When Mo2Ru2CN (space group Pm) is calculated with vdW-DF-cx (remark: doubtful: it includes the strain energy of another functional's geometry), the formation energy is 0.01 eV per atom.
When TiIrPt (space group P63/mmc) is calculated with DFT-LDA, the formation energy is -0.79 eV per atom.
When GePb3C3Sn (space group R3m) is calculated with OFR2, the formation energy is 1.00 eV per atom.
When Ba2Zn2GeSn (space group P-6m2) is calculated with MACE-MPA-0 (machine-learned potential), the formation energy is -0.50 eV per atom.
We ran r²SCAN-L on CdZrIrNi (space group F-43m) and found that its formation energy is -0.39 eV per atom.
When B5P2AsSb2 (space group R3m) is calculated with DFT-LDA (remark: doubtful: it includes the strain energy of another functional's geometry), the formation energy is 0.11 eV per atom.
When LaAuCu2 (space group R3m) is calculated with BLYP (remark: doubtful: it includes the strain energy of another functional's geometry), the formation energy is -0.38 eV per atom.
We ran vdW-DF-cx on Sc2AuAg (space group P4/mmm) (remark: doubtful: it includes the strain energy of another functional's geometry) and found that its formation energy is -0.60 eV per atom.
When In2Sn2IBr5 (space group Cm) is calculated with DFT (PBEsol), the formation energy is -0.79 eV per atom.
When AuPSe4 (space group P-1) is calculated with r²SCAN+rVV10+SOC, the formation energy is -0.07 eV per atom.
When Pt5Rh (space group P-62m) is calculated with DFT-LDA (remark: doubtful: it includes the strain energy of another functional's geometry), the formation energy is 0.08 eV per atom.
We ran HSE06 hybrid DFT on TiRu3 (space group Pm-3m) and found that its formation energy is -0.22 eV per atom.
We ran DFT (PBEsol) on KClF (space group I4/mmm) and found that its formation energy is -1.89 eV per atom.
When Cu2Ga2Se3S (space group C2) is calculated with DFT (PBEsol), the formation energy is -0.50 eV per atom.
We ran r²SCAN+SOC on RuPdAs (space group P4/nmm) and found that its formation energy is -0.22 eV per atom.
When Ti4RhPd (space group P4/mmm) is calculated with HSE06 hybrid DFT (remark: doubtful: it includes the strain energy of another functional's geometry), the formation energy is -0.64 eV per atom.
We ran RPA@PBEsol on 1T-MnSe2 (space group P-3m1) (remark: doubtful: it includes the strain energy of another functional's geometry) and found that its formation energy is -0.56 eV per atom. Experimentally, MnSe2 (Pa-3) has a formation enthalpy of -40 kcal/mol.
When La3In2Al (space group P-3m1) is calculated with MACE-MPA-0 (machine-learned potential), the formation energy is -0.46 eV per atom.
When NbSi (space group Pm-3m) is calculated with MACE-MPA-0 (machine-learned potential), the formation energy is -0.24 eV per atom.
When Ba3CaMg2 (space group P4/mmm) is calculated with DFT (PBEsol), the formation energy is -0.04 eV per atom.
We ran r2SCAN meta-GGA on PtPd2Al (space group I4/mcm) and found that its formation energy is -0.68 eV per atom.
We ran DFT (PBEsol) on MgMn3SeTe3 (space group C2) and found that its formation energy is -0.23 eV per atom.
When SnO2 (space group Cc) is calculated with HSE06 hybrid DFT (remark: doubtful: it includes the strain energy of another functional's geometry), the formation energy is -1.34 eV per atom. Experiment gives SnO2 (tetragonal, P42/mnm) a formation enthalpy of -580.7 kJ/mol (298 K).
When BaFe2C2 (space group I4/mmm) is calculated with BLYP, the formation energy is -0.14 eV per atom.
When TiWRuAl3 (space group Amm2) is calculated with HSE06 hybrid DFT, the formation energy is -0.46 eV per atom.
We ran DFT (PBEsol) on YSc3O8 (space group Cm) and found that its formation energy is -2.98 eV per atom.
We ran rev-vdW-DF2 on HfZr3Se6Te2 (space group P3m1) (remark: doubtful: it includes the strain energy of another functional's geometry) and found that its formation energy is -1.23 eV per atom.
When AlIn3Sb2Bi2 (space group Fmm2) is calculated with PET-OMat-S (machine-learned potential), the formation energy is -0.03 eV per atom.
We ran OFR2 on In2Al4P3Bi3 (space group P3m1) (remark: doubtful: it includes the strain energy of another functional's geometry) and found that its formation energy is -0.16 eV per atom.
We ran DFT (PBEsol) on Sr4GeSeI2 (space group P2/m) and found that its formation energy is -1.47 eV per atom.
We ran N12 on Cd3GeN (space group Pm-3m) and found that its formation energy is 0.58 eV per atom.
We ran AM05 on ZrPtSi2 (space group R-3m) (remark: doubtful: it includes the strain energy of another functional's geometry) and found that its formation energy is -0.80 eV per atom.